r2SCAN run on interstitial hydrogen close to the interface of o-Hf0.5Zr0.5O2(100) with amorphous SiO2, 4.1 Å into the orthorhombic Hf0.5Zr0.5O2 from interface 2, bonded to 1 O at charge +1, bonded to 1 Hf + 2 Zr at charge -1 (remark: one site in one model; its depth differs with its charge; the same calculation in HSE06 missed its lab check) finished: transition level above valence band of orthorhombic Hf0.5Zr0.5O2 (+1/-1) = 3.38 eV